{"formula": "amorphous In-Ga-Zn-O (In:Ga:Zn = 1:3:6)", "case": "O atom (bonded to 1 In and 3 Zn; 3.39 Å from the defect) at an O vacancy holding one H (charge -1; as H on metal; the missing O was bonded to 1 Ga and 3 Zn; nearest metals Zn at 1.5 Å, Ga at 1.7 Å, Zn at 2.0 Å, Zn at 2.3 Å and Ga at 3.4 Å)", "xc": "HSE06 on r2SCAN geometries", "remark": "such values missed their lab check; a learned potential made the glass; metals trap two of the electrons, and in HSE06 such forms are almost never as stable as charge +1", "quadrupole coupling C_Q of ¹⁷O [MHz]": 1.58}
{"formula": "cubic gallium monoarsenide", "case": "(H_{i}–O_{As}) defect complex, charge +1, spin 1/2, about Cs symmetry, nucleus: As with 4 Ga at 2.45 to 2.46 Å, 2.45 Å from the atom with the most spin", "xc": "DD-PBE0 on HSE06 geometries", "remark": "this charge is never the stable one", "quadrupole coupling eQVzz/h of ⁷⁵As [MHz]": 14.0, "net spin on the atom (in its Voronoi cell) [electrons]": 0.044}
{"formula": "orthorhombic hafnium(IV) oxide(100)", "sg": "Pca21", "case": "polar orthorhombic structure, axes b < c < a, 15.7 Å slab, relaxed in the 1×1 cell, cut between atomic planes 0.17 Å apart, with O outermost on both sides, for the Hf atom 1.11 Å below the outermost atom", "xc": "r2SCAN meta-GGA", "remark": "may depend on the slab's thickness; not fully relaxed", "outward displacement from the bulk site [Å]": 0.13, "lateral displacement from the bulk site [Å]": 0.07, "Bader charge [e]": 2.60, "shortest Hf-O distance [Å]": 1.998}
{"formula": "fcc Rh Σ3(111)[1-10] symmetric tilt GB (coherent twin) with W solute", "case": "substitutional solute on the Rh site, 5.33 atoms nm⁻²", "xc": "LAK + Landauer transport", "remark": "the same calculation in r2SCAN missed its lab check on pure metals' clean boundaries; may not be converged", "specific resistance added to the clean boundary's [fΩ m²]": 0.278, "specific resistance [fΩ m²]": 0.345, "mean electron reflection probability [%]": 43.5, "Landauer conductance per area [×10¹⁵ S/m²]": 1.260}
{"formula": "near-interface interstitial H atom in the HfO2-on-GaN(0001) stack", "case": "interface 1: amorphous HfO2 on the (0001) Ga-terminated face of GaN, site 1.3 Å into the HfO2, bonded to 1 O at q = +1, to 2 Hf at q = -1", "xc": "HSE06 hybrid DFT", "remark": "one site in one model; the H stays a proton, with its electrons on the stack's own atoms", "net spin moment (charge state 0) [μB]": 1, "length of the H atom's shortest bond, to O (charge state 0) [Å]": 1.006, "intrinsic atomic orbital (IAO) charge of the H atom (charge state 0) [e]": 0.37, "largest Hirshfeld spin of one atom, on Hf (charge state 0) [μB]": 0.35}
{"formula": "freestanding (001)-oriented monoclinic HfO2 (P21/c) thin film with a thickness of 6 cation layers", "case": "(2×1) surface supercell, unpassivated, 1 Al_Hf + 1 F_O per 53 Å², dopants in the subsurface (second) cation layer", "xc": "r2SCAN+rVV10", "remark": "not checked against measurements", "shortest distance from Al to F [Å]": 2.39, "mean change in the bond vectors far from the dopants [Å]": 0.01}
{"formula": "bare W(100)", "case": "one impact of a neutral 25 eV He atom, incident along the normal, on a line that passes 1.16 Å from W at the top and 1.63 Å from W at the top, slab at 0 K", "xc": "r2SCAN molecular dynamics", "remark": "one trajectory, not a mean", "kinetic energy of the atoms that stay (at the run's end, after 400 fs) [eV]": 7.06, "gain in potential energy (at the run's end, after 400 fs) [eV]": 13.99, "energy carried off by the damping that stands for the surrounding solid (at the run's end, after 400 fs) [eV]": 4.08}
{"formula": "B diffusion along the Σ19 (116)[1-10] symmetric tilt grain boundary in bcc Mo", "xc": "RPBE", "remark": "the same calculation in r2SCAN missed its lab check; may depend on the cell's width", "migration barrier of the interstitial B (along [33-1]) [eV]": 3.01}
{"formula": "corundum (aluminum(III) oxide)", "case": "(H_{i}–Si_{Al}) defect complex, M_tot = 1 μ_B at q = +1, M_tot = 0 μ_B at q = 0, metastable state at q = 0", "xc": "HISS", "remark": "one charge is never the lowest (negative U); such values missed their lab check", "emission width at 0 K (electron capture at charge +1) [eV]": 0.89, "emission width at 0 K (hole capture at charge 0) [eV]": 0.93}
{"formula": "hafnium zirconate", "sg": "Cmmm", "case": "point defect Co_{i}, μi = μi(pure element) for every species", "xc": "r2SCAN with HSE06 band edges", "remark": "a lower state may be missing; not checked against measurements", "formation energy with Fermi level in mid gap [eV]": 1.30, "most stable charge with Fermi level in mid gap [e]": 2}
{"formula": "hydrogen interstitial (H_i) in a-In-Ga-Zn-O with In:Ga:Zn = 2:1:1", "case": "model 1 (171 atoms/cell)", "xc": "HSE06 (relaxed in HSE06) + transition-state theory with r2SCAN prefactors", "remark": "a learned potential made the glass; the activation energy is too high, to judge by measurements", "log10 of the diffusivity's Arrhenius prefactor in cm²/s (charge +1, 100 to 400 °C)": -1.3}
{"formula": "Al2O3 on the cation-terminated In0.5Ga0.5As(001) surface", "case": "O vacancy (charge 0; 1.7 Å into the amorphous Al2O3 from the interface; nearest its centre are O at 1.6 Å, Al at 1.7 Å and Al at 1.9 Å) in a stack", "xc": "PBEsol on HSE06 geometries", "remark": "atoms' shifts narrowly missed their lab check; one small model of the interface; the alloy is an ordered stand-in; includes a wider rearrangement of the stack; its carriers may lie in a trap of the stack's own", "initial-state O 1s binding-energy shift caused by the defect (one atom 1.6 Å from the defect's centre) [eV]": 1.98, "initial-state Al 2p binding-energy shift caused by the defect (one atom 1.7 Å from the defect's centre) [eV]": 0.86, "initial-state Al 2p binding-energy shift caused by the defect (one atom 1.9 Å from the defect's centre) [eV]": 0.85, "initial-state O 1s binding-energy shift caused by the defect (one atom 2.3 Å from the defect's centre, the 3rd highest in value of 3 sorts there) [eV]": -0.91, "initial-state O 1s binding-energy shift caused by the defect (one atom 2.3 Å from the defect's centre, the 2nd highest in value of 3 sorts there) [eV]": 0.11, "initial-state O 1s binding-energy shift caused by the defect (one atom 2.3 Å from the defect's centre, the highest in value of 3 sorts there) [eV]": 1.41}